Simulation summary

Task: estimate the r2SCAN+rVV10 result for tetragonal Sr₂OTe (P4/nmm, tetragonal).
Answer: valence-band hole effective mass within the ab plane 4.7 m₀ and hole effective mass along the c axis 0.32 m₀

Q: What does r2SCAN+rVV10 give for monoclinic SrSnBr₄ (C2/m, monoclinic)?
A: The effective hole mass along the ab-plane normal is 0.79 m₀, the hole effective mass along the b axis is 0.93 m₀ and the m*h,a is 2.9 m₀.

Task: estimate the r2SCAN result for hexagonal Ba₃LaRu₂O₉ (P6₃/mmc, hexagonal).
Answer: valence-band hole effective mass within the ab plane 7.8 m₀ and hole effective mass along the c axis 13 m₀

Q: What does r2SCAN give for grossite (CaAl₄O₇)?
A: The valence-band hole effective mass at an angle of 17° to a is 4.2 m₀, the hole effective mass along the b axis is 5.5 m₀ and the mh* (17° from c*) is 8.8 m₀.

Q: What does r2SCAN give for orthorhombic CsRbCuF₄ (Cmcm, orthorhombic)?
A: The hole effective mass along the c axis is 1.2 m₀ and the m*h,a is 1.2 m₀.

Task: estimate the r2SCAN+U result for rhombohedral ordered Na₀.₅Li₀.₅NiF₃ (R3, rhombohedral).
Answer: valence-band hole effective mass within the ab plane 18 m₀ and hole effective mass along the c axis 8.6 m₀

Task: estimate the r2SCAN+U result for monoclinic AgV₂(PO₄)(P₂O₇) (C2/c, monoclinic).
Answer: hole effective mass at 2° from [101] 3.8 m₀, hole effective mass at 16° from [101̄] 11 m₀ and hole effective mass along the b axis 13 m₀

Task: estimate the r2SCAN+rVV10 result for CsGdPo2 (R-3m).
Answer: valence-band hole effective mass within the ab plane 0.39 m₀ and hole effective mass along the c axis 2.4 m₀

Task: estimate the r2SCAN+U result for rhombohedral Zn₂GaV₃O₈ (R3̄, rhombohedral).
Answer: valence-band hole effective mass within the ab plane 11 m₀ and hole effective mass along the c axis 13 m₀

Q: What does r2SCAN give for triclinic Y₁₂Ge₅S₂₈ (P1, triclinic)?
A: The valence-band hole effective mass at an angle of 2° to a is 1.5 m₀, the hole effective mass at 10° from [11̄1̄] is 20 m₀ and the hole effective mass at 10° from [011̄] is 42 m₀.

Q: What does r2SCAN give for Rb5Li6B11O22 (C2)?
A: The hole effective mass along the b axis is 11 m₀ and the m*h,a is 13 m₀.

Task: estimate the r2SCAN+U+rVV10 result for triclinic C₂H₁₄Mn₂N₂O₁₀P₂ (P1, triclinic).
Answer: valence-band hole effective mass at an angle of 3° to a 17 m₀

Q: What does r2SCAN+rVV10 give for monoclinic K₂NaErCl₆ (P2₁/c, monoclinic)?
A: The m* of holes at 15° from the c-axis is 11 m₀, the hole effective mass along the b axis is 25 m₀ and the hole eff. mass (15° from bc-plane normal) is 27 m₀.

Task: estimate the r2SCAN+rVV10 result for monoclinic TeSe₂ (C2, monoclinic).
Answer: mh* (9° from c*) 0.20 m₀, hole effective mass along the b axis 0.40 m₀ and valence-band hole effective mass at an angle of 9° to a 0.46 m₀

Task: estimate the r2SCAN result for Gd3MnAlS7 (P63).
Answer: valence-band hole effective mass within the ab plane 7.0 m₀ and hole effective mass along the c axis 3.0 m₀

Q: What does r2SCAN+rVV10 give for rhombohedral La₇CoBr₁₂ (R3̄, rhombohedral)?
A: The valence-band hole effective mass within the ab plane is 1.4 m₀ and the hole effective mass along the c axis is 4.2 m₀.

Task: estimate the r2SCAN result for Ba3H5Cl (Cmcm).
Answer: m*h,a 0.58 m₀, hole effective mass along the c axis 0.76 m₀ and hole effective mass along the b axis 4.6 m₀

Q: What does r2SCAN give for tetragonal ordered Mg₀.₇₅Zn₀.₂₅O (P4/mmm, tetragonal)?
A: The valence-band hole effective mass within the ab plane is 0.58 m₀.

Task: estimate the r2SCAN+U result for monoclinic Li₄Mn₃V(PO₄)₄ (Pm, monoclinic).
Answer: hole effective mass along the b axis 4.5 m₀

Q: What does r2SCAN give for monoclinic SrTcN₃ (C2/c, monoclinic)?
A: The hole effective mass at 25° from [101] is 3.3 m₀, the hole effective mass at 7° from [101̄] is 4.0 m₀ and the hole effective mass along the b axis is 6.2 m₀.

Q: What does r2SCAN+rVV10 give for monoclinic Ba₇Bi₄O (C2/m, monoclinic)?
A: The mh* normal to the bc plane is 1.5 m₀, the hole effective mass along the b axis is 1.7 m₀ and the hole effective mass along the c axis is 3.5 m₀.

Q: What does r2SCAN give for orthorhombic CsYZnO₃ (Cmcm, orthorhombic)?
A: The hole effective mass along the c axis is 3.7 m₀, the m*h,a is 4.5 m₀ and the hole effective mass along the b axis is 24 m₀.

Q: What does r2SCAN give for Cs2Eu(CO3)2 (R-3m)?
A: The valence-band hole effective mass within the ab plane is 28 m₀.

Q: What does r2SCAN give for rhombohedral K₃In₃RhO₈ (R3̄m, rhombohedral)?
A: The valence-band hole effective mass within the ab plane is 4.3 m₀ and the hole effective mass along the c axis is 16 m₀.